First-principles data

adsorbate-free amorphous HfO2, reaction Hf* + TaCl5(g) → [1 Ta in Hf's place, with 1 Cl adsorbed]* + HfCl4(g) at a top Hf atom (originally bonded to 5 O), surface area of 1.19 nm² per cell by ωB97M-V//r2SCAN+rVV10 (remark: not checked against measurements; one patch of a glass that a learned potential made) -> reaction energy of the conversion -1.29 eV
bare bixbyite In2O3(111), reaction In* + ZrCl4(g) → [1 Zr in In's place, with 1 Cl adsorbed]* + InCl3(g) at a top In atom (originally bonded to 5 O), 1.78 nm² cell by r2SCAN+rVV10 (remark: not checked against measurements) -> reaction energy of the conversion -2.03 eV
bare β-Ga2O3(010), reaction Ga* + GeCl4(g) → [1 Ge in Ga's place, with 1 Cl adsorbed]* + GaCl3(g) at a top Ga atom (originally bonded to 3 O), 1.37 nm² cell by RPBE//r2SCAN+rVV10 (remark: not checked against measurements; the surface is metastable, as it has a lower form) -> reaction energy of the conversion -1.64 eV
bare wurtzite ZnO(10-10), reaction Zn* + Al(CH3)3(g) → [1 Al in Zn's place, with 1 CH3 adsorbed]* + Zn(CH3)2(g) at a top Zn atom (originally bonded to 3 O), 1.34 nm² cell by rev-vdW-DF2//r2SCAN+rVV10 (remark: not checked against measurements) -> reaction energy of the conversion -2.75 eV